Compound & Symmetry & Case & Functional & Remark & Ionization energy [eV] \\
\hline
PbAl2HfO6 (11-20) surface & No. 164 & 7.0 Å thick & hybrid DFT (HSE06) & - & 5.40 \\
CdI2-type HfS2 & - & freestanding sheet, 4-layer slab & DFT (LDA) & - & 6.35 \\
scheelite SrWO4 & I41/a & (001) surface, 11.8 Å film & DFT-PBEsol & - & 7.20 \\
SnGe2STe2 & Cm & (010) surface, 8.4 Å film & WC & - & 4.74 \\
SnSeS (1 1 0) surface & No. 74 & 10.8 Å thick & DFT (LDA) & - & 6.00 \\
ordered Sb2S1.5Te1.5 & - & neutral antisite sulfur on the tellurium sublattice (site 1 of 3) in a sheet, supercell of 20 atoms & DFT-PBE & doubtful & 5.10 \\
ordered Mg0.5Zn0.5O & - & (110)-oriented film, approximately 8 Å thick, {100} in cubic notation, with tin replacing the outermost zinc & DFT-PBEsol & - & 4.66 \\
H4NF & P63mc & (10-10) surface, 7.5 Å film & DFT (r2SCAN) & - & 7.07 \\